Simulation summary

Mn at the Σ5 symmetric tilt grain boundary on the (210) plane with [001] tilt axis in fcc Cu, areal solute density 1/0.86 nm⁻²; PBEsol (remark: the same calculation in r2SCAN missed its lab check); segregation energy from a substitutional site in bulk Cu (negative if bound) (most stable site): -0.17 eV